Computed values

When TlErTe2 (R-3m) is calculated with HSE06 hybrid DFT (remark: 4f levels left out), the calculated VBM–CBM gap is 0.96 eV.

We ran HSE06 hybrid DFT on NiScPa2S5 (Cmc2_1) and found that its calculated VBM–CBM gap is 0.00 eV.

When CePu2O6 (P-3m1) is calculated with HSE06 hybrid DFT, the calculated VBM–CBM gap is 2.14 eV.

When Ca2TiGeO6 (P4/mmm) is calculated with HSE06 hybrid DFT, the calculated VBM–CBM gap is 4.23 eV.

When Rb2BiMoO4(PO4) (Ibca) is calculated with HSE06 hybrid DFT, the calculated VBM–CBM gap is 4.75 eV.

When C11H14Cl2O (P2_1) is calculated with HSE06 hybrid DFT, the calculated VBM–CBM gap is 4.64 eV.

We ran r2SCAN meta-GGA on La6Pt13Al4 (Im-3m) and found that its calculated VBM–CBM gap is 0.00 eV.

We ran HSE06 hybrid DFT on Tl2AgGdI6 (P-3) and found that its calculated VBM–CBM gap is 3.16 eV.

We ran HSE06 hybrid DFT on LiFeF5 (C2/c) and found that its calculated VBM–CBM gap is 3.19 eV.

We ran HSE06 hybrid DFT on Y4Bi3As (Cmmm) and found that its calculated VBM–CBM gap is 0.00 eV.

When Tl2Cu2PuTe4 (C2/m) is calculated with HSE06 hybrid DFT, the calculated VBM–CBM gap is 0.00 eV.

When Ta3SBr4Cl3 (P3m1) is calculated with HSE06 hybrid DFT, the calculated VBM–CBM gap is 1.71 eV.